Task: estimate the transition-state theory on rev-vdW-DF2//r²SCAN+rVV10 result for the reaction O-H* + MoO2Cl2 → O-MoO2Cl* + HCl at a full inhibitor layer of ethanol (bound by EtOH + OH* → C2H5O* + H2O; 4.7 per nm²), less one molecule per cell, on amorphous Ta2O5 with 4.7 OH per nm² (1.27 nm² cell, gas at 10 Pa) (remark: not checked against measurements; from a constrained structure, not a true saddle; one patch of a glass that a learned potential made; the products lie above the transition state; the slab has a lower form; with estimated vibrations).
Answer: log10 of the net rate per site in s⁻¹, ignoring competing reactions (250 °C) 1.7, log10 of the net rate per site in s⁻¹, ignoring competing reactions (400 °C) 1.5 and log10 of the net rate per site in s⁻¹, ignoring competing reactions (550 °C) 1.2